B3LYP-D4/C-PCM with no outer waters run on aqueous [Ni(C8H4O4)(H2O)5], octahedral, triplet, ligand bound by 1 carboxyl O; ligand, in any protonation state: phthalate finished: highest harmonic frequency = 3826 cm⁻¹
rev-vdW-DF2 run on TiCpCl3 adsorbed on Si-terminated C54-TiSi2(111) precovered with 8.8 Cl per nm², 1.36 nm² cell (remark: this method missed its lab check on clean surfaces; the surface itself rearranges; the layer rearranges into a lower form than its reference; the search may have missed a lower arrangement of the layer; may include a further rebuilding of the surface) finished: ΔE_ads (negative for stable adsorption) = -0.61 eV, weakening of adsorption relative to the clean surface (positive if weaker) = -0.02 eV
r2SCAN run on corundum (Al2O3), Pd_Al, in its lowest form at each charge (remark: the supercell may bias an open shell's anisotropy; not checked against measurements) finished: lowest principal value of the elastic dipole tensor for q = -1, EF = E_VBM (positive = expansive) = 10.6 eV, elastic dipole P_mid (intermediate eigenvalue, positive for outward expansion of the crystal), charge -1, EF = VBM = 20.9 eV, largest principal value of the elastic dipole tensor in charge state -1 with the Fermi level at the VBM (positive for lattice expansion) = 20.9 eV
LAK ΔSCF on r2SCAN geometries run on amorphous In-Zn oxide (In:Zn = 5:1), In atom (neighbours O at 2.12, 2.16, 2.18, 2.19, 2.22 and 2.26 Å; nearest metal In at 2.98 Å), defect-free, quenched sample 1 (remark: not checked against measurements; a learned potential made the glass) finished: In 3d core-level shift (CLS) from the mean In binding energy in the pristine film = 0.02 eV
HSE06-D3(BJ) on r2SCAN+rVV10 geometries run on bilayer of WSSe (Se-W-S from the bottom) on MoSSe (Se-Mo-S from the bottom) in AbA AbA stacking, sites lettered from the bottom, anions in capitals, strained to a common lattice (remark: not checked against measurements) finished: electrostatic potential step Δφ across the slab (vacuum above minus below) = -1484.8 mV
binary-encounter-Bethe (BEB) theory on Hartree-Fock orbitals with an ωB97M-V threshold run on gaseous Mo(CO)(PF3), name: carbonyl(trifluorophosphine)molybdenum (remark: not checked against measurements; Hartree-Fock's electronic state may differ from DFT's; a ground state's spin is unsure) finished: electron-impact ionisation rate coefficient for Maxwellian electrons at kT = 2 eV = 7.7e-16 m³/s, electron-impact ionisation rate coefficient for Maxwellian electrons at kT = 3 eV = 4.3e-15 m³/s, electron-impact ionisation rate coefficient for Maxwellian electrons at kT = 5 eV = 2.1e-14 m³/s, electron-impact ionisation rate coefficient for Maxwellian electrons at kT = 10 eV = 9.4e-14 m³/s
DD-RSH-CAM run on CdI2-type HfS2, W_Hf (remark: spin-orbit coupling matters here, and is left out; less sure for a partly filled d or f shell) finished: trap level Et − Ev (+/2+) = 0.44 eV, trap depth Ec − Et (+/2+) = 1.60 eV, trap level Et − Ev (0/+) = 0.77 eV, trap depth Ec − Et (0/+) = 1.28 eV, trap level Et − Ev (-/0) = 1.17 eV, trap depth Ec − Et (-/0) = 0.88 eV
r2SCAN + Landauer transport run on Mg at the symmetric tilt GB in hcp Ru with boundary plane (10-12) and tilt axis [1-210], substituting for Ru, 2.92 solute atoms per nm² (remark: this method missed its lab check on pure metals' clean boundaries; may not be converged) finished: segregation-induced change in GB specific resistance = 0.075 fΩ m², Sharvin-corrected specific resistance = 0.620 fΩ m², average electron reflection coefficient = 51.9 %, Landauer conductance divided by cross-sectional area = 0.8374 ×10¹⁵ S/m²
RPBE run on Cl substituting for Ni at the Σ5 (210)[001] symmetric tilt grain boundary in fluorite NiSi2, one solute atom per 1.30 nm² (remark: not checked against measurements; a lower, rearranged form isn't counted; the cut leaves faces that lie above the crystal's plain ones) finished: change in ideal work of separation per segregant atom, Rice-Wang thermodynamic model, segregant remaining at its as-fractured site (negative if embrittling) = -2.67 eV
rev-vdW-DF2 run on OH-modified Si(111) with one Si–OH bond at every surface Si atom, band of the bend of OH bonded to Si (mixed with the motion of the slab's own bonds; 9 modes per cell), 1.2 nm² cell (remark: not checked against measurements; an idealized termination) finished: infrared intensity I⊥ (per cell, field perpendicular to the surface plane) = 290 km/mol
r2SCAN run on MIM capacitor stack with an amorphous Ta2O5 dielectric and TiN(001) electrodes, interface 2 (remark: one small model of the interface; the same calculation in HSE06 failed its lab check on electron barriers) finished: energy separation of the Fermi level above the oxide valence band maximum = 3.10 eV
HSE06 on r2SCAN geometries run on a-InGaZnO4, O atom (bonded to 2 In, 1 Ga and 1 Zn; 2.84 Å from the defect) at an O vacancy holding one H (charge -1; as H on metal; the missing O was bonded to 3 In and 1 Zn; nearest metals In at 2.1 Å, Zn at 2.3 Å, In at 2.5 Å, In at 2.8 Å and Ga at 3.0 Å) (remark: such values missed their lab check; a learned potential made the glass; it may ionize in a larger cell; metals trap two of the electrons, and in HSE06 such forms are almost never as stable as charge +1; includes a lasting rearrangement of the glass) finished: ¹⁷O QCC (C_Q) = 2.18 MHz
r2SCAN+rVV10 run on rearranged form of bare monoclinic HfO2(001), after replacing 0.9 O per nm² by S, 1.05 nm² cell finished: surface-modification-induced change in vacuum level relative to the electrostatic potential at the slab center = 0.13 eV
r2SCAN run on H-occupied O vacancy in amorphous In-Zn oxide with In:Zn = 1:5, mean over sites, Fermi level at the conduction band minimum, against ½O2 and ½H2 (remark: a learned potential made the glass; not checked against measurements) finished: defect formation energy E^f[X^q] for q = +1 = 2.79 eV
transition-state theory on ωB97M-V//r2SCAN+rVV10 run on hydroxylated monoclinic ZrO2 (-111) surface with a bridging OH density of 4.5 nm⁻², reaction C4H12NSi* + H2O → C4H13NOSi + H* at a full inhibitor layer of bis(dimethylamino)dimethylsilane (bound by SiMe2(NMe2)2 + H* → SiC4H12N* + C2H7N; 2.3 per nm²), 1.33 nm² cell, gas at 10 Pa (remark: r2SCAN+rVV10 missed its lab check on layers' densities and losses; a higher saddle may lie on the way; with estimated vibrations) finished: log10 of the first-order rate constant for reaction of the adsorbed species, in s⁻¹, at 250 °C = -2.0
harmonic transition-state theory on r2SCAN+rVV10//rev-vdW-DF2 run on CH3O* → CH3* + O* on the Ni/Si-terminated NiSi(010) surface (lattice parameters b < a < c) (remark: the same calculation in rev-vdW-DF2 missed its lab check on barriers) finished: log10 of the forward rate constant in s⁻¹ at 200 °C = 0.2, log10 of the forward rate constant in s⁻¹ at 300 °C = 2.6, log10 of the forward rate constant in s⁻¹ at 400 °C = 4.3, log10 kb (s⁻¹ per site, unit coverages) at 300 °C = -9.7